Simulation summary

HSE06 + transition-state theory with a kT/h prefactor gives a silicon dangling bond back-bonded to three oxygen atoms near the interface of SiO₂ with Si₀.₇₅Ge₀.₂₅(001) coherently strained to Si (3.6 Å into the amorphous SiO2 from interface 2, total charge +1, reaction: Si-H + H on an anion → bare Si + H2) (remark: one path at one site in one model; this method missed its lab check) a base-10 logarithm of the zero-point-corrected forward rate in s⁻¹ at 125 °C of 5.3, a base-10 logarithm of the zero-point-corrected forward rate in s⁻¹ at 400 °C of 8.6, a base-10 logarithm of the reverse rate constant (s⁻¹) including zero-point energy at 125 °C of 8.5 and a base-10 logarithm of the reverse rate constant (s⁻¹) including zero-point energy at 400 °C of 10.5.
r2SCAN-D4/SMD//B3LYP-D4 with no outer waters predicts that the aqueous half-reaction [MoO3Cl]⁻ + 2 H2O + H⁺ + e⁻ ⇌ [MoOCl(OH)3(H2O)]⁻ (remark: the same calculation in ωB97M-V/SMD missed its lab check; the method's mean absolute error on like measurements is 0.26 V) has a standard electrode potential relative to the standard hydrogen electrode (SHE) of -0.42 V.
rev-vdW-DF2 predicts that the surface reaction cyclo[CH₂CH₂CH₂CH₂CH₂CH₂CH₂CH₂](ads) → cyclo[CH₂CH₂CH₂CH₂CH₂CH₂CH₂CH](ads) + H(ads) on Rh(111) has a C–H distance in the transition state, breaking bond of 1.64 Å, an abs(ν_imag) at the TS, rigid slab of 887 cm⁻¹, a net charge on the adsorbate at the saddle point (Bader partitioning) of 0.02 e and a ZPE correction to Ea,fwd of -0.17 eV.
r2SCAN meta-GGA gives HfO₂:(Al,V) in the polar Pca2₁ phase, on 3.12% and 3.12% of cation sites respectively (zero stress, one Hf₃₀AlVO₆₄ special quasirandom structure (SQS)) (remark: not checked against measurements) a tr(ε∞)/3 of 4.78.
transition-state theory with Eckart tunneling on PW6B95-D3(BJ)//ωB97X-D3(BJ) (ωB97X-V for some structures) gives the gas-phase reaction MoOCl4 + SiH(OSiH3)3 → MoO(Si(OSiH3)3)Cl3 + HCl (second reactant: a molecular model of a hydride; surface modeled: silica) (remark: not checked against measurements) a decadic logarithm of the reaction rate constant in cm³ per molecule per second at 100 °C in the high-pressure limit of -28.7, a decadic logarithm of the reaction rate constant in cm³ per molecule per second at 200 °C in the high-pressure limit of -25.8, a decadic logarithm of the reaction rate constant in cm³ per molecule per second at 300 °C in the high-pressure limit of -23.9 and a decadic logarithm of the reaction rate constant in cm³ per molecule per second at 400 °C in the high-pressure limit of -22.5.
CCSD(T)//ωB97X-D3(BJ) gives F atom elimination from gaseous (CF₃)₂C=CH₂ upon electron capture to leave the CF₃C(CF₂)CH₂⁻ anion (parent molecule: hexafluoroisobutene) (remark: not checked against measurements) a thermodynamic threshold energy at 0 K of 3.66 eV.
HSE06 on r2SCAN geometries predicts that Si₃Ge (P-4m2) at a substitutional C doping level of 1.5×10²¹/cm³ (4.17% of Si positions) (ordered alloy, periodic array of neutral dopants, site beside 4 Si, at the undoped r2SCAN lattice, site symmetry -42m, no spin-orbit coupling) (remark: not checked against measurements; another form is close in energy, and other methods may prefer it) has a number of free carriers each dopant contributes to the host bands of 0.00 and a calculated lowest unoccupied minus highest occupied band energy in the doped supercell over the k-point set of 0.854 eV.
HSE06 hybrid DFT gives a vacancy of Ga in zinc-blende GaP (space group F-43m) (charge -2, spin 1/2, about C3v symmetry, nucleus: Ga with 4 P at 2.36 to 2.37 Å, 4.5 Å from the atom with the most spin, mean of 3 alike) (remark: the isotropic part lacks core polarization) an A_iso(⁶⁹Ga) of -9.54 MHz and an axial hyperfine coupling constant b of ⁶⁹Ga (with A∥ = a + 2b) of -0.28 MHz.
PBEsol + Landauer transport predicts that the Si-terminated fluorite CoSi2(111) / one sheet of graphene / Si-terminated fluorite CoSi2(111) junction (listed from the bottom up, matched at 3:7:3 surface cells, each crystal's close-packed rows turned from the last one's by 11° then 11°, the two leads aligned, taking the sheet's zigzag rows) (remark: the same calculation in r2SCAN missed its lab check on sharp joins of pure metals; an idealized interface) has a resistance-area product of 22.9 fΩ m², a mean probability of electron backscattering at the interface of 95.0 % and a Landauer G/A of 0.04153 ×10¹⁵ S/m².
r2SCAN meta-GGA predicts that an O atom (bonded to 4 Hf at 2.14 to 2.81 Å and 1 Ta at 2.16 Å; 2.0 Å into the amorphous HfO2 from the electrode's outer plane) in a stack of amorphous HfO₂ film with TaN(001) top and bottom electrodes (remark: one small model of the interface) has an oxygen net charge from Bader partitioning of the ground-state density of -1.38 e and an electron gain on the core-hole atom in bands within about 1 eV of the Fermi level of -0.01.
r2SCAN+rVV10//rev-vdW-DF2 gives Al(CH₃)Cl₂/θ-CuAl₂(001) (Al-terminated) (remark: the same calculation in rev-vdW-DF2 missed its lab check) an E_ads (negative if bound) of -1.63 eV and an E_form using solid Al and CH₄, HCl and H₂ gases as references of -3.18 eV.
r2SCAN-D4//PBE0-D3(BJ) gives the gas-phase reaction SnCl2(NH2Me) → SnCl2 + MeNH2 (remark: not checked against measurements) a bond dissociation energy at 298 K (as an enthalpy) of 107.2 kJ mol⁻¹.
HSE06 hybrid DFT gives ZrO₂ (polar orthorhombic Pca2₁) doped with Sr on 9.38% of the cation sublattice and charge-balanced by vacancies on 4.69% of O sites (zero stress, one Zr₂₉Sr₃O₆₁ special quasirandom structure (SQS)) (remark: not checked against measurements; the polar phase is strongly distorted) a calculated band gap Eg (counting any defect levels) of 5.17 eV.
HSE06 on r2SCAN geometries gives a Zn atom (neighbours O at 1.90, 1.94, 2.03 and 2.04 Å; nearest metal In at 2.87 Å; 4.36 Å from the defect) at an O vacancy holding two H (charge +1; as two H on metals; the missing O was bonded to 2 In and 1 Ga; nearest metals Ga at 1.7 Å, In at 2.0 Å, In at 2.4 Å, Ga at 3.3 Å and Zn at 3.9 Å) in a-InGaZnO₄ (low density, 4.75 g/cc) (remark: a learned potential made the glass; the structure isn't a minimum in HSE06; this form is never the stable one in HSE06) a s contribution to the local spin moment in the PAW sphere of 0.002 electrons, an atomic p spin population (PAW sphere) of 0.004 electrons and a net spin of d character in the atom's projector augmented-wave sphere of 0.001 electrons.
PBE0-D3(BJ) predicts that the gas-phase reaction Hf(NMe2)3(OtBu) → Hf(NMe2)3(OH) + Me2C=CH2 has an absolute value of the TS imaginary frequency of 1568 cm⁻¹, a d(C-H) of the breaking bond in the transition state of 1.258 Å, a d(O-C) of the breaking bond in the transition state of 2.158 Å and a d(O-H) of the forming bond in the transition state of 1.417 Å.
HSE06 hybrid DFT gives Li in an interstitial position in monoclinic Ga₂O₃ (charge state +1) a shortest Li–Ga interatomic distance of 2.30 Å, a spring constant for stretching between lithium and the closest gallium atom of 4.7 eV/Å², a 2nd shortest Li-Ga interatomic distance around Li of 2.38 Å and a bond-stretching force constant between lithium and its 2nd closest gallium atom of 4.0 eV/Å².